## LaAu$_2$ (P6/mmm)
PET-OMat-S (machine-learned potential) results
remark: without LO-TO splitting
highest zone-center phonon: 125 cm-1

## Y$_3$GeN$_3$O$_2$ (Fmm2)
MACE-MPA-0 (machine-learned potential) results
remark: without LO-TO splitting
highest zone-center phonon: 807 cm-1

## Ge9Si (Imm2)
GFN1-xTB (tight binding) results
remark: without LO-TO splitting
highest zone-center phonon: 308 cm-1

## Pt$_2$Al$_3$ (P$\bar{3}$m1)
r²SCAN results
remark: without LO-TO splitting
highest zone-center phonon: 358 cm-1

## ZrNbO$_4$ (P$\bar{4}$m2)
PET-OMat-S (machine-learned potential) results
remark: without LO-TO splitting
highest zone-center phonon: 605 cm-1

## LiInTe$_2$ (P3m1), under biaxial strain of +0.75% in the (0001) plane
PBE results
remark: without LO-TO splitting
highest zone-center phonon: 352 cm-1

## NbCoTe2, sheet, +2% biaxial strain in its plane
PBEsol results
remark: without LO-TO splitting
highest zone-center phonon: 301 cm-1

## TaWMoS6, sheet
PBEsol results
remark: without LO-TO splitting
highest zone-center phonon: 424 cm-1